formula & space group & system & functional & remark & result \\
\hline
InGaAlAs3 & P3m1 & (11-20) surface, 8.2 Å film & HSE06@PBE & - & electron affinity (EA) 3.76 eV \\
MgCdZn2S4 & Cm & (010) surface, 3.9 Å film & HSE06 & - & electron affinity (EA) 2.96 eV \\
Al4P3As & R3m & (11-20) surface, d_slab = 7.9 Å & PBE+D3(BJ) & - & electron affinity (EA) 4.30 eV \\
SrAlSi & P-6m2 & (11-20) surface, d_slab = 6.4 Å & WC & doubtful & E_vac − EF 3.55 eV \\